DFT results

Q: What does rev-vdW-DF2 give for the reaction Mo(C2H5)Cl3* + H* → MoCl3* + C2H6* on Mo(110) (remark: further bonds break past the saddle)?
A: The length of the breaking Mo-C bond in the transition state is 2.30 Å, the C-H separation at the saddle point for the nascent bond is 1.41 Å, the magnitude of the imaginary vibrational wavenumber at the saddle point, slab kept rigid is 774 cm-1, the q_ads(TS), net Bader charge is -1.32 e and the ZPE difference between transition state and initial state is 0.02 eV.